TASK on r²SCAN geometries run on ZnTe (F-43m) with Ga replacing 1.56% of the Zn atoms (2.8×10²⁰ cm⁻³), periodic dopant array, charge state q = 0, cell fixed to the undoped r2SCAN+rVV10 lattice, no SOC (remark: not checked against measurements) finished: change in VBM energy due to doping, with the host atom cores as reference = -0.008 eV, retained spectral weight at the valence band maximum (VBM) = 100 %, Ga character of the VBM = 0.1 %, valence-band-edge spin splitting ΔEv (minority − majority) = 0.007 eV, doping-induced conduction band edge shift (aligned at the host cores) = 0.029 eV, unfolded spectral weight of the conduction band minimum = 81 %
LAK on r²SCAN geometries run on InP (F-43m) with C replacing 1.56% of the In atoms (3.1×10²⁰ cm⁻³), dopants neutral and periodically arranged, cell fixed at undoped r2SCAN+rVV10, Wyckoff site symmetry 3m, no SOC (remark: not checked against measurements; another form is close in energy, and other methods may prefer it) finished: change in VBM energy due to doping, with the host atom cores as reference = 0.002 eV, retained spectral weight at the valence band maximum (VBM) = 80 %, C character of the VBM = 0.8 %, valence-band-edge spin splitting ΔEv (minority − majority) = 0.023 eV
HSE06 on r²SCAN geometries run on niobium-doped rutile GeO2 (P42/mnm), 4.17% Ge-site substitution, 1.5×10²¹ cm⁻³, periodically doped with neutral impurities, r2SCAN cell parameters from before doping, excluding SOC (remark: not checked against measurements) finished: change in VBM energy due to doping, with the host atom cores as reference = -0.013 eV, retained spectral weight at the valence band maximum (VBM) = 99 %, Nb character of the VBM = 0.1 %, valence-band-edge spin splitting ΔEv (minority − majority) = -0.003 eV, doping-induced conduction band edge shift (aligned at the host cores) = 0.211 eV, unfolded spectral weight of the conduction band minimum = 93 %
LAK on r²SCAN geometries run on In2O3 (Ia-3) with Bi on 6.25% of the In sites (1.9×10²¹ cm⁻³), periodic array of neutral dopants, site beside 6 O, at the undoped r2SCAN lattice, site symmetry -3, no spin-orbit coupling (remark: not checked against measurements; another form is close in energy, and other methods may prefer it) finished: change in VBM energy due to doping, with the host atom cores as reference = -0.053 eV, retained spectral weight at the valence band maximum (VBM) = 94 %, Bi character of the VBM = 0.4 %
r2SCAN meta-GGA run on Zn2SnO4 (P4122) with Ta on 6.25% of the Zn sites (1.5×10²¹ cm⁻³), periodic array of neutral dopants, site beside 6 O, at the undoped r2SCAN lattice, site symmetry 1, no spin-orbit coupling (remark: not checked against measurements; its carriers are neither clearly free nor bound) finished: change in VBM energy due to doping, with the host atom cores as reference = -0.102 eV, retained spectral weight at the valence band maximum (VBM) = 82 %, Ta character of the VBM = 0.2 %, valence-band-edge spin splitting ΔEv (minority − majority) = 0.005 eV
r2SCAN meta-GGA run on anatase TiO2 (I41/amd) with Cl on 3.12% of the O sites (1.8×10²¹ cm⁻³), periodic array of neutral dopants, at the undoped r2SCAN lattice, site symmetry m, no spin-orbit coupling (remark: not checked against measurements) finished: change in VBM energy due to doping, with the host atom cores as reference = -0.100 eV, retained spectral weight at the valence band maximum (VBM) = 79 %, Cl character of the VBM = 1.8 %, doping-induced conduction band edge shift (aligned at the host cores) = 0.099 eV, unfolded spectral weight of the conduction band minimum = 88 %, projection of the CBM state onto Cl = 0.1 %
TASK on r²SCAN geometries run on F-43m phase of SiGe with Mg-for-Ge substitution at 6.25% of the Ge positions (doping level 1.5×10²¹ cm⁻³), ordered alloy supercell, periodic charge-neutral doping, pristine r2SCAN lattice constants, SOC not included (remark: not checked against measurements) finished: change in VBM energy due to doping, with the host atom cores as reference = 0.476 eV, retained spectral weight at the valence band maximum (VBM) = 75 %, Mg character of the VBM = 2.7 %, doping-induced conduction band edge shift (aligned at the host cores) = 0.158 eV, unfolded spectral weight of the conduction band minimum = 94 %, projection of the CBM state onto Mg = 0.7 %
HSE06 on r²SCAN geometries run on InN (space group P6_3mc) doped with 8.9×10²⁰ cm⁻³ of Te replacing 2.78% of the N atoms, periodically doped with neutral impurities, r2SCAN cell parameters from before doping, excluding SOC (remark: not checked against measurements) finished: change in VBM energy due to doping, with the host atom cores as reference = 0.023 eV, retained spectral weight at the valence band maximum (VBM) = 88 %, Te character of the VBM = 8.7 %, doping-induced conduction band edge shift (aligned at the host cores) = -0.074 eV, unfolded spectral weight of the conduction band minimum = 96 %, projection of the CBM state onto Te = 1.1 %
r2SCAN meta-GGA run on InAs (F-43m) with N on 1.56% of the As sites (2.8×10²⁰ cm⁻³), periodic array of neutral dopants, at the undoped r2SCAN+rVV10 lattice, no spin-orbit coupling (remark: not checked against measurements; the doped cell's gap is inverted; the doped cell is a semimetal) finished: change in VBM energy due to doping, with the host atom cores as reference = -0.014 eV, retained spectral weight at the valence band maximum (VBM) = 97 %, N character of the VBM = 0.6 %, doping-induced conduction band edge shift (aligned at the host cores) = -0.183 eV, unfolded spectral weight of the conduction band minimum = 87 %, projection of the CBM state onto N = 1.9 %
LAK on r²SCAN geometries run on F-43m phase of GaAs with Y-for-Ga substitution at 6.25% of the Ga positions (doping level 1.4×10²¹ cm⁻³), periodically doped with neutral impurities, r2SCAN cell parameters from before doping, excluding SOC (remark: not checked against measurements) finished: change in VBM energy due to doping, with the host atom cores as reference = -0.114 eV, retained spectral weight at the valence band maximum (VBM) = 95 %, Y character of the VBM = 6.8 %, doping-induced conduction band edge shift (aligned at the host cores) = 0.081 eV, unfolded spectral weight of the conduction band minimum = 84 %, projection of the CBM state onto Y = 0.3 %
r2SCAN meta-GGA run on Al-site-doped AlN (P63mc, [C]/([C]+[Al]) = 6.25%, N_C = 3.0×10²¹ cm⁻³), q = 0 dopants in a periodic supercell, undoped-host r2SCAN lattice parameters, site symmetry Cs, scalar-relativistic (remark: not checked against measurements) finished: change in VBM energy due to doping, with the host atom cores as reference = -0.061 eV, retained spectral weight at the valence band maximum (VBM) = 67 %, C character of the VBM = 1.1 %, valence-band-edge spin splitting ΔEv (minority − majority) = 0.025 eV, doping-induced conduction band edge shift (aligned at the host cores) = -0.279 eV, unfolded spectral weight of the conduction band minimum = 64 %
r2SCAN meta-GGA run on Zn2SnO4 (P4122) with F on 6.25% of the O sites (3.1×10²¹ cm⁻³), periodic array of neutral dopants, site beside 3 Zn and 1 Sn, at the undoped r2SCAN lattice, site symmetry 1, no spin-orbit coupling (remark: not checked against measurements; another form is close in energy, and other methods may prefer it) finished: change in VBM energy due to doping, with the host atom cores as reference = -0.040 eV, retained spectral weight at the valence band maximum (VBM) = 83 %, F character of the VBM = 0.1 %, doping-induced conduction band edge shift (aligned at the host cores) = -0.250 eV, unfolded spectral weight of the conduction band minimum = 98 %, projection of the CBM state onto F = 1.6 %
LAK on r²SCAN geometries run on β-Ga2O3 (C2/m) with V on 8.33% of the Ga sites (3.2×10²¹ cm⁻³), periodic array of neutral dopants, site beside 6 O, at the undoped r2SCAN lattice, no spin-orbit coupling (remark: not checked against measurements) finished: change in VBM energy due to doping, with the host atom cores as reference = -0.027 eV, retained spectral weight at the valence band maximum (VBM) = 98 %, V character of the VBM = 0.3 %, valence-band-edge spin splitting ΔEv (minority − majority) = 0.006 eV, doping-induced conduction band edge shift (aligned at the host cores) = 0.223 eV, unfolded spectral weight of the conduction band minimum = 88 %
HSE06 on r²SCAN geometries run on GaP (F-43m) with Ge replacing 3.12% of the P atoms (7.7×10²⁰ cm⁻³), periodically doped with neutral impurities, r2SCAN cell parameters from before doping, excluding SOC (remark: not checked against measurements) finished: change in VBM energy due to doping, with the host atom cores as reference = 0.228 eV, retained spectral weight at the valence band maximum (VBM) = 85 %, Ge character of the VBM = 9.7 %, doping-induced conduction band edge shift (aligned at the host cores) = 0.042 eV, unfolded spectral weight of the conduction band minimum = 99 %, projection of the CBM state onto Ge = 0.6 %
TASK on r²SCAN geometries run on cubic BN (F-43m) with S on 6.25% of the N sites (5.3×10²¹ cm⁻³), periodic array of neutral dopants, at the undoped r2SCAN lattice, no spin-orbit coupling (remark: not checked against measurements) finished: change in VBM energy due to doping, with the host atom cores as reference = 0.085 eV, retained spectral weight at the valence band maximum (VBM) = 95 %, S character of the VBM = 9.0 %, doping-induced conduction band edge shift (aligned at the host cores) = -0.503 eV, unfolded spectral weight of the conduction band minimum = 98 %, projection of the CBM state onto S = 13 %
LAK on r²SCAN geometries run on F-43m phase of GaAs with Tl-for-Ga substitution at 6.25% of the Ga positions (doping level 1.4×10²¹ cm⁻³), periodically doped with neutral impurities, r2SCAN cell parameters from before doping, excluding SOC (remark: not checked against measurements) finished: change in VBM energy due to doping, with the host atom cores as reference = 0.071 eV, retained spectral weight at the valence band maximum (VBM) = 96 %, Tl character of the VBM = 3.2 %, doping-induced conduction band edge shift (aligned at the host cores) = -0.033 eV, unfolded spectral weight of the conduction band minimum = 99 %, projection of the CBM state onto Tl = 4.9 %
TASK on r²SCAN+rVV10 geometries run on germanium-doped 2H-WS2 (P63/mmc) at a doping level of 7.7×10²⁰ atoms/cm³ (2.08% S-site substitution), bulk layered host, neutral dopants in periodic supercell geometry, lattice held at undoped r2SCAN+rVV10 values, site sym. 3m, w/o SOC (remark: not checked against measurements; another form is close in energy, and other methods may prefer it) finished: change in VBM energy due to doping, with the host atom cores as reference = 0.070 eV, retained spectral weight at the valence band maximum (VBM) = 92 %, Ge character of the VBM = 3.1 %, valence-band-edge spin splitting ΔEv (minority − majority) = 0.079 eV, doping-induced conduction band edge shift (aligned at the host cores) = 0.010 eV, unfolded spectral weight of the conduction band minimum = 98 %
r2SCAN meta-GGA run on InGaZnO4 (R3m) with Zr on 4% of the Zn sites (4.9×10²⁰ cm⁻³), crystal with Ga and Zn in separate layers, periodic array of neutral dopants, at the undoped r2SCAN lattice, no spin-orbit coupling (remark: not checked against measurements) finished: change in VBM energy due to doping, with the host atom cores as reference = -0.029 eV, retained spectral weight at the valence band maximum (VBM) = 84 %, Zr character of the VBM = 0.1 %, doping-induced conduction band edge shift (aligned at the host cores) = -0.025 eV, unfolded spectral weight of the conduction band minimum = 99 %, projection of the CBM state onto Zr = 0.3 %
TASK on r²SCAN geometries run on InAlP2 (P-4m2) with Se on 6.25% of the P sites (1.4×10²¹ cm⁻³), ordered alloy, periodic array of neutral dopants, at the undoped r2SCAN lattice, no spin-orbit coupling (remark: not checked against measurements) finished: change in VBM energy due to doping, with the host atom cores as reference = -0.110 eV, retained spectral weight at the valence band maximum (VBM) = 97 %, Se character of the VBM = 2.8 %, doping-induced conduction band edge shift (aligned at the host cores) = -0.124 eV, unfolded spectral weight of the conduction band minimum = 92 %, projection of the CBM state onto Se = 3.1 %
r2SCAN meta-GGA run on AlP (F-43m) with Ge on 3.12% of the Al sites (7.6×10²⁰ cm⁻³), periodic array of neutral dopants, at the undoped r2SCAN lattice, no spin-orbit coupling (remark: not checked against measurements; its carriers are neither clearly free nor bound) finished: change in VBM energy due to doping, with the host atom cores as reference = -0.026 eV, retained spectral weight at the valence band maximum (VBM) = 99 %, Ge character of the VBM = 0.5 %, doping-induced conduction band edge shift (aligned at the host cores) = -0.034 eV, unfolded spectral weight of the conduction band minimum = 99 %, projection of the CBM state onto Ge = 3.7 %
LAK on r²SCAN geometries run on cubic SrTiO3 (Pm-3m) with H/(H+O) = 2.08% (1.0×10²¹ cm⁻³), periodically doped with neutral impurities, r2SCAN cell parameters from before doping, excluding SOC (remark: not checked against measurements) finished: change in VBM energy due to doping, with the host atom cores as reference = -0.067 eV, retained spectral weight at the valence band maximum (VBM) = 94 %, H character of the VBM = 0.0 %, doping-induced conduction band edge shift (aligned at the host cores) = 0.083 eV, unfolded spectral weight of the conduction band minimum = 99 %, projection of the CBM state onto H = 0.0 %
TASK on r²SCAN geometries run on GaSb (F-43m) with Se replacing 3.12% of the Sb atoms (5.5×10²⁰ cm⁻³), periodic dopant array, charge state q = 0, cell fixed to the undoped r2SCAN+rVV10 lattice, no SOC (remark: not checked against measurements) finished: change in VBM energy due to doping, with the host atom cores as reference = -0.082 eV, retained spectral weight at the valence band maximum (VBM) = 97 %, Se character of the VBM = 1.2 %, doping-induced conduction band edge shift (aligned at the host cores) = -0.144 eV, unfolded spectral weight of the conduction band minimum = 96 %, projection of the CBM state onto Se = 2.6 %
TASK on r²SCAN geometries run on AlAs (F-43m) with Be replacing 3.12% of the Al atoms (6.8×10²⁰ cm⁻³), periodically doped with neutral impurities, r2SCAN cell parameters from before doping, excluding SOC (remark: not checked against measurements) finished: change in VBM energy due to doping, with the host atom cores as reference = 0.096 eV, retained spectral weight at the valence band maximum (VBM) = 98 %, Be character of the VBM = 0.8 %, doping-induced conduction band edge shift (aligned at the host cores) = 0.074 eV, unfolded spectral weight of the conduction band minimum = 100 %, projection of the CBM state onto Be = 0.8 %
TASK on r²SCAN geometries run on Si3Ge (P-4m2) doped with tellurium to 1.9×10²⁰ cm⁻³ (0.521% of the silicon sites), ordered alloy, neutral dopant supercell, mm2 site bonded to 2 Si and 2 Ge, cell not relaxed after doping (undoped r2SCAN lattice), no spin-orbit (remark: not checked against measurements; another form is close in energy, and other methods may prefer it; its carriers are neither clearly free nor bound) finished: change in VBM energy due to doping, with the host atom cores as reference = -0.019 eV, retained spectral weight at the valence band maximum (VBM) = 98 %, Te character of the VBM = 0.4 %, valence-band-edge spin splitting ΔEv (minority − majority) = 0.002 eV, doping-induced conduction band edge shift (aligned at the host cores) = -0.049 eV, unfolded spectral weight of the conduction band minimum = 98 %
LAK on r²SCAN geometries run on ZnO (space group P6_3mc) doped with 5.9×10²⁰ cm⁻³ of Mn replacing 1.39% of the Zn atoms, periodically doped with neutral impurities, r2SCAN cell parameters from before doping, excluding SOC (remark: not checked against measurements) finished: change in VBM energy due to doping, with the host atom cores as reference = -0.031 eV, retained spectral weight at the valence band maximum (VBM) = 90 %, Mn character of the VBM = 0.9 %, valence-band-edge spin splitting ΔEv (minority − majority) = 0.029 eV, doping-induced conduction band edge shift (aligned at the host cores) = 0.017 eV, unfolded spectral weight of the conduction band minimum = 100 %
LAK on r²SCAN geometries run on Zn-site-doped ZnO (P63mc, [As]/([As]+[Zn]) = 2.78%, N_As = 1.2×10²¹ cm⁻³), q = 0 dopants in a periodic supercell, undoped-host r2SCAN lattice parameters, site symmetry Cs, scalar-relativistic (remark: not checked against measurements; another form is close in energy, and other methods may prefer it) finished: change in VBM energy due to doping, with the host atom cores as reference = -0.001 eV, retained spectral weight at the valence band maximum (VBM) = 81 %, As character of the VBM = 0.1 %, doping-induced conduction band edge shift (aligned at the host cores) = 0.260 eV, unfolded spectral weight of the conduction band minimum = 79 %, projection of the CBM state onto As = 5.9 %
LAK on r²SCAN geometries run on InAs (F-43m) with Cl on 6.25% of the As sites (1.1×10²¹ cm⁻³), periodic array of neutral dopants, at the undoped r2SCAN+rVV10 lattice, site symmetry mm2, no spin-orbit coupling (remark: not checked against measurements; the host is distorted throughout the cell) finished: change in VBM energy due to doping, with the host atom cores as reference = -0.112 eV, retained spectral weight at the valence band maximum (VBM) = 79 %, Cl character of the VBM = 1.1 %
HSE06 on r²SCAN geometries run on InGaZnO4:Ta (R3m, 11.1% substitution on the Ga site, [Ta] = 1.4×10²¹ cm⁻³), crystalline, separate Ga and Zn layers, periodic dopants (q = 0, site sym. m), undoped r2SCAN cell, w/o SOC (remark: not checked against measurements; another form is close in energy, and other methods may prefer it) finished: change in VBM energy due to doping, with the host atom cores as reference = -0.123 eV, retained spectral weight at the valence band maximum (VBM) = 88 %, Ta character of the VBM = 0.2 %, doping-induced conduction band edge shift (aligned at the host cores) = -0.259 eV, unfolded spectral weight of the conduction band minimum = 99 %, projection of the CBM state onto Ta = 1.1 %
LAK on r²SCAN geometries run on GaN (space group P6_3mc) doped with 6.1×10²⁰ cm⁻³ of Zr replacing 1.39% of the Ga atoms, periodically doped with neutral impurities, r2SCAN cell parameters from before doping, excluding SOC (remark: not checked against measurements) finished: change in VBM energy due to doping, with the host atom cores as reference = -0.045 eV, retained spectral weight at the valence band maximum (VBM) = 97 %, Zr character of the VBM = 0.1 %, doping-induced conduction band edge shift (aligned at the host cores) = -0.005 eV, unfolded spectral weight of the conduction band minimum = 98 %, projection of the CBM state onto Zr = 0.3 %
r²SCAN on r²SCAN+rVV10 geometries run on P_Se-substituted γ-InSe (R3m) at an P fraction of 3.12% on the Se site, 5.3×10²⁰ cm⁻³, bulk, neutral dopants in a periodic supercell, site with 3 In neighbors below the layer midplane (along z), pristine r2SCAN+rVV10 lattice constants, 3m site symmetry, SOC neglected (remark: not checked against measurements; another form is close in energy, and other methods may prefer it) finished: change in VBM energy due to doping, with the host atom cores as reference = 0.125 eV, retained spectral weight at the valence band maximum (VBM) = 91 %, P character of the VBM = 8.2 %, doping-induced conduction band edge shift (aligned at the host cores) = 0.053 eV, unfolded spectral weight of the conduction band minimum = 99 %, projection of the CBM state onto P = 1.1 %
TASK on r²SCAN geometries run on cubic In2O3 (Ia-3) doped with 1.9×10²¹ cm⁻³ Se (4.17% of the O sites), periodically doped with neutral impurities, r2SCAN cell parameters from before doping, excluding SOC (remark: not checked against measurements) finished: change in VBM energy due to doping, with the host atom cores as reference = -0.044 eV, retained spectral weight at the valence band maximum (VBM) = 84 %, Se character of the VBM = 0.6 %, doping-induced conduction band edge shift (aligned at the host cores) = 0.151 eV, unfolded spectral weight of the conduction band minimum = 94 %, projection of the CBM state onto Se = 2.7 %
LAK on r²SCAN geometries run on SiGe (F-43m) with Se on 3.12% of the Ge sites (7.3×10²⁰ cm⁻³), ordered alloy, periodic array of neutral dopants, at the undoped r2SCAN lattice, no spin-orbit coupling (remark: not checked against measurements; its carriers are neither clearly free nor bound) finished: change in VBM energy due to doping, with the host atom cores as reference = -0.093 eV, retained spectral weight at the valence band maximum (VBM) = 97 %, Se character of the VBM = 1.6 %